Computed values

Within HSE06, Ba2H3Cl (P-3m1) is found to have a computed least direct gap of 3.49 eV and a computed band gap with spin-orbit coupling of 3.04 eV.
Cs2BeVS4 (Fddd) was studied in r2SCAN+rVV10, where its spin polarisation of current equals 100 %.